Computed values

Formula  System  Method  Remark  net growth per cycle (GPC) of Mo at 200 °C [atoms/nm²]
thermal ALD of Mo on Mo(110) from MoI4, then Zn(C2H5)2  doses: 10 Pa for 2 s then 100 Pa for 10 s, with 5 s purges  a mean-field microkinetic model on RPBE//rev-vdW-DF2 (worse than guessing on published processes)  this model missed its lab check; self-limited growth, with solid C favoured; may be a numerical spike  3.7